First-principles data

Compound & System & Functional & Remark & Result \\
\hline
a-InGaZnO (In:Ga:Zn = 10:1:1) & O vacancy (charge +1; the missing O was bonded to 3 In; nearest metals In at 1.7 Å, In at 2.1 Å, In at 2.7 Å, In at 3.0 Å and In at 3.5 Å) & HSE06 & not checked against measurements; a learned potential made the glass; the structure isn't a minimum in HSE06 & energy with respect to the mean of the two adjacent charge states (positive means this state is never stable) 1.37 eV \\
InGaZnO$_{4}$ in a low-density amorphous state at 4.75 g/cm³ & interstitial H (charge 0; as H on metal; nearest metals Zn at 1.8 Å, Zn at 1.8 Å, In at 2.7 Å, Ga at 2.9 Å and In at 3.1 Å) & HSE06 & not checked against measurements; a learned potential made the glass; the structure isn't a minimum in HSE06 & energy above the mean of the adjacent charge states, positive if this form is never stable, only the hydride counted at -1 2.22 eV \\
a-InGaZnO (In:Ga:Zn = 2:1:3) & interstitial H (charge 0; as H on metal; nearest metals Zn at 1.8 Å, Zn at 1.9 Å, Zn at 2.6 Å, Ga at 2.6 Å and Zn at 3.0 Å) & HSE06 & not checked against measurements; a learned potential made the glass; the structure isn't a minimum in HSE06 & energy above the mean of the adjacent charge states, positive if this form is never stable, only the hydride counted at -1 1.92 eV \\